Simulation summary

r2SCAN gives the Y5Al3C4(100) surface (P4/mbm, No. 127) (terminated by Y over YAl and, on the other side, terminated by C over C and Al) an average surface formation energy of 1.58 J/m² and an average tensile surface stress (τ11 + τ22)/2 of -0.7 N/m. r2SCAN with HSE06 band edges predicts that the C_i defect in cubic Sc2O3 (remark: further charges may be stable) has a PL band width W(300 K) for electron capture by the +4 state of 0.80 eV. r2SCAN predicts that the LiCuVO4(121) surface (Imma, No. 74) (terminated by O over a half layer of Li and 3 O, from the bulk band edges) has an IP of 6.59 eV. DD-RSH-CAM predicts that O vacancy in Al2Si2O7 (C2/c) (site 8f at 0.21 0.42 0.11) (remark: further charges may be stable) has a (2+/0) defect level above the top of the valence band of 5.45 eV and a (2+/0) defect level below the bottom of the conduction band of 4.25 eV. HSE06 predicts that the F_Te defect in Mg3ZnTe4 (P-43m, No. 215) has a (+/−) defect level above the top of the valence band of 2.09 eV and a (+/−) defect level below the bottom of the conduction band of 0.73 eV. r2SCAN gives the ErZnAl(10-10) surface (P63/mmc, No. 194) (terminated by a half layer of Er over ZnAl) a WF of 3.26 eV. r2SCAN with HSE06 band edges predicts that S on F's site in AgSbF6 (Ia-3) (in the growth that favours it most) (remark: further charges may be stable) has a defect formation energy with EF halfway between the VBM and CBM of 1.53 eV. r2SCAN gives the C_Al-Va_Al complex in α-Al2O3 (remark: C_Al–v_Al(-5) may not be converged; the host may rearrange around C_Al–v_Al(-7); C_Al–v_Al(-7) may not be converged) a (5−/7−) defect level above the top of the valence band of 6.31 eV. r2SCAN with HSE06 band edges gives the Ca_i defect in Ca2Ge3O8 (C2/m, No. 12) (in the growth environment that most promotes this defect) (remark: further charges may be stable) a defect formation energy at the valence band maximum (q = +2) of -2.36 eV. r2SCAN+U predicts that the Sr2CoSi2O7(100) surface (P-421m, No. 113) (terminated by O over Sr) has a surface relaxation Δz of the outer O atoms (relative to the slab center, outward positive) of -0.17 Å. HSE06 gives the Mg_In-Zn_In complex in bixbyite In2O3 (Ia-3, No. 206) a complex binding energy for Mg_In^{0} + Zn_In^{0} -> (Mg_In-Zn_In)^{0} (positive means attraction) of 1.51 eV and a complex binding energy for Mg_In^{-} + Zn_In^{-} -> (Mg_In-Zn_In)^{2-} (positive means attraction) of -0.37 eV. r2SCAN gives the Ba6Fe8S15(110) surface (I4/m, No. 87) (terminated by S over Ba, from the bulk band edges) an IP of 4.36 eV.